Simulation summary

When Sc at the symmetric tilt GB in hcp Ru with boundary plane (11-21) and tilt axis [1-100] (sitting substitutionally on Ru positions, solute excess counted as 1.19 solute atoms per nm²) is calculated with PBEsol + Landauer transport (remark: the same calculation in r2SCAN missed its lab check on pure metals' clean boundaries; may not be converged), the increase in resistance-area product over the clean boundary is 0.103 fΩ m², the ASR (area-specific resistance) is 0.500 fΩ m², the R̄ is 43.8 % and the Landauer conductance per unit area is 0.8762 ×10¹⁵ S/m².